## ordered CaIn1.5Ga0.5 (Pmm2, orthorhombic)
r2SCAN results
permittivity at 633 nm (ε1): -12
permittivity at 633 nm (ε2): 27

## Ru2FeSi (P4/mmm, tetragonal)
r2SCAN results
permittivity at 633 nm (ε1): 12
permittivity at 633 nm (ε2): 27

## Zn3Sn (P-1)
r2SCAN results
permittivity at 633 nm (ε1): -30
permittivity at 633 nm (ε2): 36

## LuAuGe (P6_3mc, hexagonal)
r2SCAN results
permittivity at 633 nm (ε1): 22
permittivity at 633 nm (ε2): 23

## LaAg6In6 (Immm, orthorhombic)
r2SCAN results
permittivity at 633 nm (ε1): -16
permittivity at 633 nm (ε2): 24

## Ca3IrGa3 (C2/m, monoclinic)
r2SCAN results
permittivity at 633 nm (ε1): -1.9
permittivity at 633 nm (ε2): 14

## Ca2Pt3AgAl4 (P-4m2, tetragonal)
r2SCAN results
permittivity at 633 nm (ε1): -14
permittivity at 633 nm (ε2): 11

## Sr2GeSi (P21/m)
r2SCAN results
permittivity at 633 nm (ε1): 14
permittivity at 633 nm (ε2): 7.2

## Ba2Mg6Sn3 (P-62m, hexagonal)
r2SCAN results
permittivity at 633 nm (ε1): 12
permittivity at 633 nm (ε2): 22

## Cr4RuPd (F-43m, cubic)
r2SCAN results
permittivity at 633 nm (ε1): 7.1
permittivity at 633 nm (ε2): 47

## Ti2Co3Ni (R-3m, rhombohedral)
r2SCAN results
permittivity at 633 nm (ε1): -5.9
permittivity at 633 nm (ε2): 24

## Mg3PdAu4 (P4/mmm)
r2SCAN results
permittivity at 633 nm (ε1): -15
permittivity at 633 nm (ε2): 10

## Zr6PdP2 (P-62m, hexagonal)
r2SCAN results
permittivity at 633 nm (ε1): -0.06
permittivity at 633 nm (ε2): 22

## CaZnGa (P-6m2, hexagonal)
r2SCAN results
permittivity at 633 nm (ε1): -9.3
permittivity at 633 nm (ε2): 22

## Ba3Ga2Si4 (C2/m, monoclinic)
r2SCAN results
permittivity at 633 nm (ε1): 5.3
permittivity at 633 nm (ε2): 7.1

## BaCaPtSi3 (Fmmm, orthorhombic)
r2SCAN results
permittivity at 633 nm (ε1): 3.3
permittivity at 633 nm (ε2): 11